Within r²SCAN+SOC, C9H21Bi (Pc, #7) is found to have a magnitude of the valence-band spin splitting of 41 meV, a spin-splitting coefficient αVB of 0.21 eV Å, a CB spin splitting of 98 meV and a conduction-band spin-splitting coefficient α of 0.69 eV Å.

Ba3Ge2O8Sn (P-3m1, #164) was studied in r²SCAN+SOC, where its magnitude of the valence-band spin splitting equals 0.00 meV, its spin-splitting coefficient αVB equals 0.00 eV Å, its CB spin splitting equals 0.00 meV and its conduction-band spin-splitting coefficient α equals 0.00 eV Å.

C11H22N2S4 (P21, #4) was studied in r²SCAN+SOC, where its magnitude of the valence-band spin splitting equals 3 meV and its CB spin splitting equals 0.00 meV.

Within r²SCAN+SOC, Au2BaO8Sr4 (I4/mmm, #139) is found to have a magnitude of the valence-band spin splitting of 0.00 meV, a spin-splitting coefficient αVB of 0.00 eV Å, a CB spin splitting of 0.00 meV and a conduction-band spin-splitting coefficient α of 0.00 eV Å.

KPO2F2 (Pnma) was studied in r²SCAN+SOC, where its magnitude of the valence-band spin splitting equals 0.00 meV, its spin-splitting coefficient αVB equals 0.00 eV Å, its CB spin splitting equals 0.00 meV and its conduction-band spin-splitting coefficient α equals 0.00 eV Å.

F12Li3Mg4Tl (Im-3, #204) was studied in r²SCAN+SOC, where its magnitude of the valence-band spin splitting equals 0.00 meV, its spin-splitting coefficient αVB equals 0.00 eV Å, its CB spin splitting equals 0.00 meV and its conduction-band spin-splitting coefficient α equals 0.00 eV Å.

Within r²SCAN+SOC, alpha-BaCu2Se2 is found to have a magnitude of the valence-band spin splitting of 0.00 meV, a spin-splitting coefficient αVB of 0.00 eV Å, a CB spin splitting of 0.00 meV and a conduction-band spin-splitting coefficient α of 0.00 eV Å.

Al2S4Te (I4/m, #87) was studied in r²SCAN+SOC, where its magnitude of the valence-band spin splitting equals 0.00 meV, its spin-splitting coefficient αVB equals 0.00 eV Å, its CB spin splitting equals 0.00 meV and its conduction-band spin-splitting coefficient α equals 0.00 eV Å.

C6H2O2N2Cl2 (P-1, #2) was studied in r²SCAN+SOC, where its magnitude of the valence-band spin splitting equals 0.00 meV, its spin-splitting coefficient αVB equals 0.00 eV Å, its CB spin splitting equals 0.00 meV and its conduction-band spin-splitting coefficient α equals 0.00 eV Å.

magnesium oxide (Ibam, #72) was studied in r²SCAN+SOC, where its magnitude of the valence-band spin splitting equals 0.00 meV, its spin-splitting coefficient αVB equals 0.00 eV Å, its CB spin splitting equals 0.00 meV and its conduction-band spin-splitting coefficient α equals 0.00 eV Å.

H6Rb2Zr (Ama2, #40) was studied in r²SCAN+SOC, where its magnitude of the valence-band spin splitting equals 0.00 meV, its CB spin splitting equals 0.00 meV and its conduction-band spin-splitting coefficient α equals 0.07 eV Å.

Within r²SCAN+SOC, Tl2SeO4 (P212121) is found to have a magnitude of the valence-band spin splitting of 1 meV and a CB spin splitting of 20 meV.

Within r²SCAN+SOC, Tl3Cd2SbO6 (C2/m) is found to have a magnitude of the valence-band spin splitting of 0.00 meV, a spin-splitting coefficient αVB of 0.00 eV Å, a CB spin splitting of 0.00 meV and a conduction-band spin-splitting coefficient α of 0.00 eV Å.

Within r²SCAN+SOC, Cl5P4S6Ta (P-1, #2) is found to have a magnitude of the valence-band spin splitting of 0.00 meV, a spin-splitting coefficient αVB of 0.00 eV Å, a CB spin splitting of 0.00 meV and a conduction-band spin-splitting coefficient α of 0.00 eV Å.

C18H20Br2N4O6 (P-1, #2) was studied in r²SCAN+SOC, where its magnitude of the valence-band spin splitting equals 0.00 meV, its spin-splitting coefficient αVB equals 0.00 eV Å, its CB spin splitting equals 0.00 meV and its conduction-band spin-splitting coefficient α equals 0.00 eV Å.

Cs2K2NaReO6 (C2/m) was studied in r²SCAN+SOC, where its magnitude of the valence-band spin splitting equals 0.00 meV, its spin-splitting coefficient αVB equals 0.00 eV Å, its CB spin splitting equals 0.00 meV and its conduction-band spin-splitting coefficient α equals 0.00 eV Å.

C19H21NO3 (P1, #1) was studied in r²SCAN+SOC, where its magnitude of the valence-band spin splitting equals 0.00 meV and its CB spin splitting equals 0.00 meV.

Within r²SCAN+SOC, C16H14Br2N2O2 (P21/c, #14) is found to have a magnitude of the valence-band spin splitting of 0.00 meV, a spin-splitting coefficient αVB of 0.00 eV Å, a CB spin splitting of 0.00 meV and a conduction-band spin-splitting coefficient α of 0.00 eV Å.

Ca2Se4Sn (Cmmm, #65) was studied in r²SCAN+SOC, where its magnitude of the valence-band spin splitting equals 0.00 meV, its spin-splitting coefficient αVB equals 0.00 eV Å, its CB spin splitting equals 0.00 meV and its conduction-band spin-splitting coefficient α equals 0.00 eV Å.

Within r²SCAN+SOC, diindium pentatelluride(II) (C2/c, #15) is found to have a magnitude of the valence-band spin splitting of 0.00 meV, a spin-splitting coefficient αVB of 0.00 eV Å, a CB spin splitting of 0.00 meV and a conduction-band spin-splitting coefficient α of 0.00 eV Å.

C8H12N8O5 (P-1, #2) was studied in r²SCAN+SOC, where its magnitude of the valence-band spin splitting equals 0.00 meV, its spin-splitting coefficient αVB equals 0.00 eV Å, its CB spin splitting equals 0.00 meV and its conduction-band spin-splitting coefficient α equals 0.00 eV Å.

Within r²SCAN+SOC, rutile SnO2 (P42/mnm) is found to have a magnitude of the valence-band spin splitting of 0.00 meV, a spin-splitting coefficient αVB of 0.00 eV Å, a CB spin splitting of 0.00 meV and a conduction-band spin-splitting coefficient α of 0.00 eV Å.

ordered Mg0.5Zn0.5WN2 (P-3m1, #164) was studied in r²SCAN+SOC, where its magnitude of the valence-band spin splitting equals 0.00 meV, its spin-splitting coefficient αVB equals 0.00 eV Å, its CB spin splitting equals 0.00 meV and its conduction-band spin-splitting coefficient α equals 0.00 eV Å.

InScTe3Zn (Cmcm, #63) was studied in r²SCAN+SOC, where its magnitude of the valence-band spin splitting equals 0.00 meV, its spin-splitting coefficient αVB equals 0.00 eV Å, its CB spin splitting equals 0.00 meV and its conduction-band spin-splitting coefficient α equals 0.00 eV Å.